Formula, Symmetry, Case, Theory, Remark, Result, experiment
HfSe2, -, "Bi substituting for Hf in a sheet, 1 in 12", PBEsol, -, a-axis lattice constant 3.728 angstrom; distance between the outermost atomic planes 3.247 angstrom; average nearest-neighbor distance at the 6-coordinate dopant site 2.867 angstrom; per-atom area change ΔA/A0 1.170 %, -
Cu2NI, I-4m2, -, LDA, -, a-axis lattice constant 3.541 angstrom; c 11.95 angstrom, -
Ag₂AlGaAs₂I₂, C2, -, PBEsol, -, a-axis lattice constant 8.617 angstrom; lattice parameter b 12.01 angstrom; c 6.108 angstrom; theoretical density 5.281 g/cm³; mean nearest-neighbour distance 2.494 angstrom; conventional unit cell angle β 134.6 deg, -
elemental iron, Fm3̄m, -, PBEsol, doubtful, a-axis lattice constant 3.404 angstrom; theoretical density 9.407 g/cm³; mean nearest-neighbour distance 2.407 angstrom; minimum interatomic distance 2.407 angstrom, "a = 3.59 Å (γ, fcc); Fe (α, bcc, Im-3m): density = 7.87 g/cm³ (298 K)"
AlGa₃Sb₄, P4̄3m, -, r²SCAN, -, a-axis lattice constant 6.147 angstrom; theoretical density 5.170 g/cm³; mean nearest-neighbour distance 2.661 angstrom; average distance from Al to its 4 nearest neighbors 2.669 angstrom, -
Sn₃SiO₈, R3̄, "antimony substituting for tin, 1 in 6", PBEsol, -, a-axis lattice constant 6.936 angstrom; c 8.862 angstrom; average nearest-neighbor distance at the 6-coordinate dopant site 2.122 angstrom; change in average atomic volume 1.548 %, -
rock salt titanium mononitride, -, -, PBE, -, a-axis lattice constant 4.249 angstrom; theoretical density 5.356 g/cm³; mean nearest-neighbour distance 2.125 angstrom; average distance from Ti to its 6 nearest neighbors 2.125 angstrom, "a = 4.244 Å, density = 5.4 g/cm³ (face-centred cubic, 298 K)"
Cd2ZnS2Te, P1, -, PBEsol, -, a-axis lattice constant 4.174 angstrom; lattice parameter b 7.932 angstrom; c 9.961 angstrom; theoretical density 5.217 g/cm³; mean nearest-neighbour distance 2.480 angstrom; average distance from S to its 4 nearest neighbors 2.479 angstrom, -
wurtzite gallium(III) nitride, -, "silicon substituting for gallium, 5.56% Si", PBEsol, -, a-axis lattice constant 3.179 angstrom; c 5.193 angstrom; average nearest-neighbor distance at the 4-coordinate dopant site 1.788 angstrom; change in average atomic volume 0.008 %, -
Hf₂ZrSe₄Te₂, C2/m, "antimony substituting for selenium (next to 2 Hf and 1 Zr), 25% Sb", PBE+D3(BJ), -, a-axis lattice constant 14.27 angstrom; lattice parameter b 3.733 angstrom; c 9.093 angstrom; average nearest-neighbor distance at the 3-coordinate dopant site 2.912 angstrom; change in average atomic volume -0.883 %, -
NbMn, -, "(010) slab, about 11 Å thick ({110} on the underlying cubic axes)", PBE, -, a-axis lattice constant 3.152 angstrom; lattice parameter b 4.109 angstrom; mean nearest-neighbour distance 2.573 angstrom; distance between the outermost atomic planes 9.247 angstrom, -
Cu₂InAlO₄, C2/m, -, PBEsol, -, a-axis lattice constant 11.50 angstrom; lattice parameter b 3.048 angstrom; c 5.411 angstrom; theoretical density 5.888 g/cm³; mean nearest-neighbour distance 1.884 angstrom; conventional unit cell angle β 98.26 deg, -
Al3GaAs4, P-43m, -, PBE, -, a-axis lattice constant 5.737 angstrom; theoretical density 3.961 g/cm³; mean nearest-neighbour distance 2.482 angstrom; average distance from Al to its 4 nearest neighbors 2.481 angstrom, -
NaLaOSe, R3m, -, PBE, -, a-axis lattice constant 4.007 angstrom; c 19.52 angstrom, -
WMoO₆, Pm, "vanadium substituting for tungsten, 1 in 4", rVV10, -, a-axis lattice constant 3.829 angstrom; lattice parameter b 3.736 angstrom; c 7.350 angstrom; average nearest-neighbor distance at the 5-coordinate dopant site 1.861 angstrom; change in average atomic volume -0.607 %, -
6R-calcium disilicide, -, "arsenic substituting for silicon (site 1 of 2), 1 in 16", r²SCAN, -, a-axis lattice constant 3.880 angstrom; c 30.36 angstrom; average nearest-neighbor distance at the 3-coordinate dopant site 2.456 angstrom; change in average atomic volume 0.639 %, -